First-principles data

Compound; Symmetry; experiment; Functional; Energy of formation [eV/atom]
A15 V3Ge; -; formation enthalpy -141.2 kJ/mol (cubic, 298 K); r2SCAN meta-GGA; -0.38
PuRh2Si2; I4/mmm, no. 139; -; r2SCAN meta-GGA; -1.05
Sb2Te3; R-3m, no. 166; formation enthalpy -56.5 kJ/mol (rhombohedral, 298 K); HSE06+D3; -0.13
Hg2BeTe3; Cmc2_1, no. 36; -; r2SCAN+rVV10; -0.25
Zr2Ag; I4/mmm, no. 139; -; r2SCAN meta-GGA; -0.10
Ti2GeSi3; C2221; -; r2SCAN meta-GGA; -0.47
Ce5Zr3O16; C222, no. 21; -; r2SCAN meta-GGA; -3.69
Ti3CN2; Immm, no. 71; -; revTPSS; -1.58